Calculated properties

DFT (r2SCAN) predicts that interstitial F in zinc-blende GaAs (F-43m) (charge +1) (remark: rough, as an atom is too loosely held to be harmonic; its structure depends on the supercell's size) has a bond-stretching force constant k between F and its nearest As neighbor of 8.6 eV/Å², a bond-stretching force constant k between F and its nearest Ga neighbor of 5.7 eV/Å², a k_stretch(F–As) for the 2nd closest As atom to F of 1.6 eV/Å², a k_stretch(F–Ga) for the 2nd closest Ga atom to F of 0.7 eV/Å² and a k_stretch(F–Ga) for the 3rd nearest Ga of 0.7 eV/Å².